MoSi2 (moly disilicide) (space group I4/mmm, tetragonal), P at an interstitial site (P_i), another low site, P next to 4 Si and 3 Mo, host Si displaced off the lattice sites, 0.73 Å from the nearest ideal Si site / r²SCAN / d_min(P-Si): 2.08 angstrom / d_min(P-Mo): 2.35 angstrom